ωB97X-D3(BJ) run on prereaction complex for gas-phase formation of TaBrF4 and HBr from TaBr2F3 and HF by protonolysis, singlet finished: Ta–Br distance (bond broken in the reaction) = 2.52 Å, Ta-Br Mayer bond order (bond broken by the reaction) = 0.96, H–F distance (bond broken in the reaction) = 0.95 Å, H-F Mayer bond order (bond broken by the reaction) = 0.89, Ta-F internuclear distance for the bond formed in going from reactants to products = 2.39 Å, Mayer bond order of the Ta–F bond formed in the reaction = 0.23